First-principles data

Cu2GaInO4 (space group P-3m1) was studied in HSE06+D3(BJ), where its calculated energy band gap equals 1.83 eV.